Within transition-state theory on rev-vdW-DF2//r²SCAN+rVV10, the reaction N-H* + RuCp2 → N-Ru(C5H5)* + CpH (RuCp2 = bis(cyclopentadienyl)ruthenium) on beta-Si3N4 (0001) with 6.0 OH and 6.0 NH groups per nm² (1.50 nm² surface unit cell, gas-phase pressure of 10 Pa) (remark: this method missed its lab check on sticking probabilities; a higher saddle may lie on the way; a lower path may exist; a structure isn't fully relaxed; the slab has a lower form; with estimated vibrations) is found to have a log10 of the net rate per site in s⁻¹, ignoring competing reactions (150 °C) of -27.0, a log10 of the net rate per site in s⁻¹, ignoring competing reactions (250 °C) of -21.9, a log10 of the net rate per site in s⁻¹, ignoring competing reactions (350 °C) of -18.4 and a log10 of the net rate per site in s⁻¹, ignoring competing reactions (450 °C) of -15.8.

The reaction Ru(cymene)(chd·H)* + H2 → RuH(cymene)* + chd·H2 on methylated amorphous SiO2 (a model of SiOCH), with 2.8 Si-CH3 and 1.4 OH per nm², carrying the product of O-H* + Ru(cymene)(chd) → O-Ru(cymene)(chd·H)* (1.45 nm² surface unit cell, gas-phase pressure of 10 Pa) was studied in transition-state theory on ωB97M-V//r²SCAN+rVV10 (remark: not checked against measurements; a higher saddle may lie on the way; a lower path may exist; one patch of a glass that a learned potential made; the slab may have a lower form), where its log10 of the net rate per site in s⁻¹, ignoring competing reactions (150 °C) equals -5.0, its log10 of the net rate per site in s⁻¹, ignoring competing reactions (250 °C) equals -3.4, its log10 of the net rate per site in s⁻¹, ignoring competing reactions (350 °C) equals -2.2 and its log10 of the net rate per site in s⁻¹, ignoring competing reactions (450 °C) equals -1.4.

Within transition-state theory on rev-vdW-DF2//r²SCAN+rVV10, the reaction [C6H13S]* + Ru(tmm)(CO)3 → [C6H13S]Ru(tmm)(CO)2* + CO (Ru(tmm)(CO)3 = tricarbonyl(trimethylenemethane)ruthenium) at a full inhibitor layer of hexanethiol (bound by HexSH → C6H13S* + ½ H2; 5.7 per nm²), less one molecule per cell, on clean Ru(0001) surface (1.57 nm² surface unit cell, gas-phase pressure of 10 Pa) (remark: not checked against measurements; from a constrained structure, not a true saddle; the final products' energy is unknown; with estimated vibrations) is found to have a log10 of the net rate per site in s⁻¹, ignoring competing reactions (150 °C) of -27.6, a log10 of the net rate per site in s⁻¹, ignoring competing reactions (250 °C) of -22.5 and a log10 of the net rate per site in s⁻¹, ignoring competing reactions (350 °C) of -19.1.

Within transition-state theory on optB88-vdW//r²SCAN+rVV10, the reaction benzaldehyde → C7H6O* (in which its C bonds to the surface's N) on bare TiN(100) surface (1.16 nm² surface unit cell, gas-phase pressure of 10 Pa) (remark: r2SCAN+rVV10 missed its lab check on sticking probabilities; the product can fall back, so it assumes a further step that takes 1 s) is found to have a log10 of the net rate per site in s⁻¹, ignoring competing reactions (150 °C) of -10.6, a log10 of the net rate per site in s⁻¹, ignoring competing reactions (250 °C) of -8.5, a log10 of the net rate per site in s⁻¹, ignoring competing reactions (350 °C) of -7.2 and a log10 of the net rate per site in s⁻¹, ignoring competing reactions (450 °C) of -7.0.

Within transition-state theory on rev-vdW-DF2//r²SCAN+rVV10, the reaction [C5H9O2]* + HfCp(NMe2)3 → NMe2* + [C5H9O2]Hf(C5H5)(NMe2)2* (HfCp(NMe2)3 = (cyclopentadienyl)tris(dimethylamido)hafnium) at a full inhibitor layer of pivalic acid (bound by tBuCOOH → C5H9O2* + ½ H2; 3.4 per nm²), less one molecule per cell, on clean Cu(111) surface (1.48 nm² surface unit cell, gas-phase pressure of 10 Pa) (remark: not checked against measurements; a lower path may exist; a product has no bond to the surface, and might desorb; with estimated vibrations) is found to have a log10 of the net rate per site in s⁻¹, ignoring competing reactions (150 °C) of -12.6, a log10 of the net rate per site in s⁻¹, ignoring competing reactions (250 °C) of -10.7 and a log10 of the net rate per site in s⁻¹, ignoring competing reactions (350 °C) of -9.4.

Within transition-state theory on rev-vdW-DF2//r²SCAN+rVV10, the reaction Hf(NMe2)4 → Hf(NMe2)3* + NMe2* (Hf(NMe2)4 = tetrakis(dimethylamido)hafnium) at a full inhibitor layer of acetic acid (bound by AcOH → C2H3O2* + ½ H2; 7.4 per nm²), less one molecule per cell, on bare W(110) (1.48 nm² cell, gas at 10 Pa) (remark: not checked against measurements; from a constrained structure, not a true saddle; the final products' energy is unknown; the inhibitors move aside, over an unknown barrier; with estimated vibrations) is found to have a log10 of the net rate per site in s⁻¹, ignoring competing reactions (150 °C) of -51.0, a log10 of the net rate per site in s⁻¹, ignoring competing reactions (250 °C) of -42.6 and a log10 of the net rate per site in s⁻¹, ignoring competing reactions (350 °C) of -36.9.

Within transition-state theory on optB88-vdW//r²SCAN+rVV10, the reaction [C6H5N]H* + Hf(NMe2)4 → [C6H5N]Hf(NMe2)3* + HNMe2 (Hf(NMe2)4 = tetrakis(dimethylamido)hafnium) at a full inhibitor layer of aniline (bound by aniline + OH* → C6H6N* + H2O; 4.5 per nm²), less one molecule per cell, on amorphous Al2O3 with 7.2 OH per 100 Å² of surface (1.11 nm² surface unit cell, gas-phase pressure of 10 Pa) (remark: not checked against measurements; one patch of a glass that a learned potential made; the slab has a lower form; with estimated vibrations) is found to have a log10 of the net rate per site in s⁻¹, ignoring competing reactions (150 °C) of -16.6, a log10 of the net rate per site in s⁻¹, ignoring competing reactions (250 °C) of -14.7 and a log10 of the net rate per site in s⁻¹, ignoring competing reactions (350 °C) of -13.3.

The reaction BuPO3H2 → C4H10O3P* + H* (by C-H scission; BuPO3H2 = butylphosphonic acid) on clean Mo(110) surface (1.12 nm² surface unit cell, gas-phase pressure of 10 Pa) was studied in transition-state theory on r²SCAN+rVV10 (remark: this method missed its lab check on sticking probabilities; assumes that the H is carried off; with estimated vibrations), where its log10 of the net rate per site in s⁻¹, ignoring competing reactions (150 °C) equals 4.3, its log10 of the net rate per site in s⁻¹, ignoring competing reactions (250 °C) equals 4.3, its log10 of the net rate per site in s⁻¹, ignoring competing reactions (350 °C) equals 4.3 and its log10 of the net rate per site in s⁻¹, ignoring competing reactions (450 °C) equals 4.2.

Within transition-state theory on ωB97M-V//r²SCAN+rVV10, the reaction [C2H5O]* + Ru(EtCp)2 → EtCp* + [C2H5O]Ru(EtCp) (Ru(EtCp)2 = bis(ethylcyclopentadienyl)ruthenium) at a full inhibitor layer of ethanol (bound by EtOH + OH* → C2H5O* + H2O; 5.9 per nm²) on amorphous HfO2 with 6.7 OH per 100 Å² of surface (1.19 nm² surface unit cell, gas-phase pressure of 10 Pa) (remark: not checked against measurements; an inhibitor lifts off the surface, over an unknown barrier; from a constrained structure, not a true saddle; one patch of a glass that a learned potential made; the final products' energy is unknown; with estimated vibrations) is found to have a log10 of the net rate per site in s⁻¹, ignoring competing reactions (150 °C) of -54.1, a log10 of the net rate per site in s⁻¹, ignoring competing reactions (250 °C) of -44.1 and a log10 of the net rate per site in s⁻¹, ignoring competing reactions (350 °C) of -37.3.

The reaction OH* + Hacac → acac* + H2O (Hacac = acetylacetone (enol)) on OH-terminated disordered RuO2 layer on Ru(0001) at 3.8 OH/nm², modelling native ruthenium oxide (1.57 nm² surface unit cell, gas-phase pressure of 10 Pa) was studied in transition-state theory on r²SCAN+rVV10 (remark: this method missed its lab check on sticking probabilities; an unconfirmed saddle; one patch of a glass that a learned potential made; with estimated vibrations), where its log10 of the net rate per site in s⁻¹, ignoring competing reactions (150 °C) equals 3.7, its log10 of the net rate per site in s⁻¹, ignoring competing reactions (250 °C) equals 3.6, its log10 of the net rate per site in s⁻¹, ignoring competing reactions (350 °C) equals 2.8 and its log10 of the net rate per site in s⁻¹, ignoring competing reactions (450 °C) equals 2.2.

Within transition-state theory on optB88-vdW//r²SCAN+rVV10, the reaction [C5H7O2]* + MoCl5 → Cl* + [C5H7O2]MoCl4* at a full inhibitor layer of acetylacetone (enol) (bound by Hacac + OH* → C5H7O2* + H2O; 3.0 per nm²), less one molecule per cell, on hydroxylated monoclinic ZrO2(-111), with 4.5 bridging OH per nm² (1.33 nm² cell, gas at 10 Pa) (remark: not checked against measurements; no saddle was found; other bonds change too; the product can fall back, so it assumes a further step that takes 1 s; the products lie above the transition state; the reference layer relaxed to a lower form; with estimated vibrations) is found to have a log10 of the net rate per site in s⁻¹, ignoring competing reactions (250 °C) of -12.9, a log10 of the net rate per site in s⁻¹, ignoring competing reactions (400 °C) of -13.1 and a log10 of the net rate per site in s⁻¹, ignoring competing reactions (550 °C) of -13.3.

The reaction Si-H* + BCl3 → Si-Cl* + BHCl2 on H-passivated Si(100)-2×1 with each dimer atom bonded to one H (1.18 nm² surface unit cell, gas-phase pressure of 10 Pa) was studied in transition-state theory on r²SCAN+rVV10 (remark: this method missed its lab check on sticking probabilities), where its log10 of the net rate per site in s⁻¹, ignoring competing reactions (150 °C) equals -5.1, its log10 of the net rate per site in s⁻¹, ignoring competing reactions (250 °C) equals -4.0, its log10 of the net rate per site in s⁻¹, ignoring competing reactions (350 °C) equals -3.3 and its log10 of the net rate per site in s⁻¹, ignoring competing reactions (450 °C) equals -2.8.